{"compound": "amorphous hydrogenated silicon-rich nitride (SiN:H) with 13 atomic percent hydrogen (simulation cell Si52N56H16)", "system": "reaction Si-H + HCl → Si-Cl + H2 of one molecule with one Si-H bond, for one typical 1.48 Å Si–H bond, with the attacked Si bonded to 1 H, 2 N and 1 Si, and the leaving H to 1 Si", "method": "r²SCAN+rVV10", "remark": "this method missed its lab check on reaction energies; the glass is a bond-switching model", "reaction energy (from the free gas and the empty glass, with the by-product removed to the gas, negative if favourable) [eV]": -0.35}
{"compound": "CoSi2(111) (bare, Si-Co-Si termination)", "system": "Ga atom (in Cl2Ga; bonded to 2 Cl, and to Co and Si of the surface) of reacted GaCl3 (split into Cl2Ga (on Co and Si) and Cl (on Co and Si)), surface concentration Γ = 0.91 nm⁻²", "method": "r²SCAN ΔSCF on r²SCAN+rVV10 geometries", "remark": "its lab check passed, but had no case like this; its calibration, in a metal, may not carry over; other products may be lower", "core-level Ga 2p3/2 binding energy (from the Fermi level, calibrated to one measured line) [eV]": 1117.29}
{"compound": "zincblende SiC", "system": "complex of phosphorus incorporated on the silicon sublattice and the silicon vacancy (P_Si–V_Si), most stable geometry for each charge state", "method": "HSE06", "remark": "the spin is unsure; not checked against measurements", "transition level above the valence band top at a hydrostatic volume change of -1.5% (0/-1) [eV]": 1.923, "transition level above the valence band top at a hydrostatic volume change of +1.5% (0/-1) [eV]": 1.922, "transition level above the valence band top at -2% biaxial strain in the (001) plane in the most favourable orientation (0/-1) [eV]": 1.796, "transition level above the valence band top at +2% biaxial strain in the (001) plane in the most favourable orientation (0/-1) [eV]": 1.728, "transition level above the valence band top at -1% strain under uniaxial stress along [110] in the most favourable orientation (0/-1) [eV]": 1.829, "transition level above the valence band top at +1% strain under uniaxial stress along [110] in the most favourable orientation (0/-1) [eV]": 1.848}
{"compound": "2H-AlN", "system": "complex of titanium incorporated on the aluminum sublattice and zinc incorporated on the aluminum sublattice (Ti_Al–Zn_Al), charge -1, spin 1/2, about Cs symmetry, nucleus: Zn with 4 N at 2.00 to 2.05 Å, part of the defect, 2.95 Å from the atom with the most spin", "method": "PBEsol on HSE06 geometries", "remark": "the isotropic part lacks core polarization", "isotropic ⁶⁷Zn hyperfine coupling a [MHz]": -0.94, "axial ⁶⁷Zn hyperfine coupling b (A∥ = a + 2b) [MHz]": -0.43}
{"compound": "amorphous In-Zn oxide (In:Zn = 2:1)", "system": "O atom (bonded to 3 In and 1 Zn; 3.46 Å from the defect) at interstitial H (charge -1; as H on metal; nearest metals Zn at 1.8 Å, In at 1.9 Å, Zn at 2.3 Å, Zn at 2.9 Å and In at 3.5 Å)", "method": "LAK on r²SCAN geometries", "remark": "such values missed their lab check; a learned potential made the glass; usually not the lowest form at this charge", "quadrupole coupling C_Q of ¹⁷O [MHz]": 1.34}
{"compound": "pristine GaN(10-10)", "system": "C atom (in CH3AlCl; bonded to 3 H and Al) of reacted AlMe2Cl (split into CH3AlCl (on Ga and N) and CH3 (on Ga)), surface concentration Γ = 1.01 nm⁻²", "method": "PBEsol ΔSCF on r²SCAN+rVV10 geometries", "remark": "its lab check passed, but had no case like this; other products may be lower", "core-level C 1s binding energy (from the vacuum level of the adsorbate-free surface, calibrated to one measured line) [eV]": 288.53}
{"compound": "the second transition state in the aqueous cleavage of the Ge-Ge bond of Ge(GeH3)(OH)2-GeH3 (a cluster model of germanium) by F⁻", "system": "1 further explicit water, etchant at 1 mol/L, associative path; at this point: Ge-Ge breaks", "method": "B3LYP-D4/C-PCM", "Ge-Ge distance (bond to the leaving group) [Å]": 3.543, "magnitude of the imaginary frequency [cm-1]": 32}
{"compound": "Si dangling bond (backed by three Si) with added SH near the interface of SiO2 on Si0.75Ge0.25(001) strained to Si", "system": "0.8 Å from interface 2 on the Si0.75Ge0.25 side", "method": "r2SCAN", "remark": "one site in one model; the site was built around H, so may be tight; a lower structure may be missing; its depth differs with its charge; not checked against measurements", "binding energy (positive if bound) relative to a free SH radical (charge 0 before and after) [eV]": 2.47, "binding energy (positive if bound) relative to a free SH radical (Fermi level at the VBM of Si0.75Ge0.25) [eV]": 2.47, "binding energy (positive if bound) relative to a free SH radical (Fermi level at mid-gap of Si0.75Ge0.25) [eV]": 2.47, "binding energy (positive if bound) relative to a free SH radical (Fermi level at the CBM of Si0.75Ge0.25) [eV]": 2.34}